Within RPBE on r²SCAN geometries, interstitial Zn diffusion in hexagonal palladium silicide (Pd2Si) in P-62m, no. 189 (remark: not checked against measurements; a lower path may be missing) is found to have a migration barrier (within the (001) plane) of 3.20 eV, a upper bound on the migration barrier (in all three dimensions) of 3.27 eV and a solution energy at the highest saddle (against bulk Zn) of 3.11 eV.
Within HSE06 ΔSCF on r²SCAN+rVV10 geometries, a Si atom (bonded to 3 H and N, and to O and Hf of the surface) of intact adsorbed trisilylamine on bare monoclinic-phase HfO2 (001) substrate (coverage 0.95 × 10¹⁴ cm⁻²) (remark: its lab check passed, but had no case like this; the surface is metastable, as it has a lower form; at best metastable, as a reacted form is lower; a bond of the surface opens) is found to have a core-level Si 2p3/2 binding energy (from the vacuum level of the adsorbate-free surface, calibrated to one measured line) of 107.38 eV.